| Compound | Symmetry | Functional | Result |
|---|---|---|---|
| Ir3Cu | R-3m, #166 | r2SCAN meta-GGA | degree of current spin polarization (negative when minority-spin dominated) 0.00 %; smallest principal plasma frequency 6.14 eV; max. eigenvalue of the ω_p tensor 8.25 eV; ρ_0λ 5.9 10⁻¹⁶ Ω m²; product of bulk resistivity and mean free path along the most favourable axis 5.1 10⁻¹⁶ Ω m²; worst-axis ρλ product 9.0 10⁻¹⁶ Ω m² |
| barite-type barium selenate | - | HSE06 hybrid DFT | computed min. direct gap 6.23 eV |